According to r²SCAN, Ga$_4$Pt$_2$Sc [R-3m] has a mass per unit volume of 10.22 g/cc, a decomposition energy (negative if stable) of 20 meV/atom, a cohesive energy of 4.61 eV/atom and a N(E$_F$) of 0.18 per eV per atom. According to r²SCAN+rVV10, YMg3AsP2 [Pnma] has a mass per unit volume of 3.12 g/cc, a decomposition energy (negative if stable) of 85 meV/atom and a cohesive energy of 3.87 eV/atom. At the r²SCAN level, MgPtSn$_2$ [R3m] shows an atomic volume of 24 Å³ per atom. According to r²SCAN+rVV10, Ag$_3$GaO$_5$Sn [C2/m] has an atomic volume of 14 Å³ per atom.